ReMo3S6Te2 (P1), I(S) (site 6 of 6), 1 in every 12 substituted | r²SCAN+D3(BJ)-ATM+SOC | density of states within about 0.4 eV of the Fermi level: 0.240 states/eV per atom
Ca2PtPd3Ga4 (C222), Si substituting for Ga (site 2 of 3), 1 in 12 | GAM | density of states within about 0.4 eV of the Fermi level: 0.472 states/eV per atom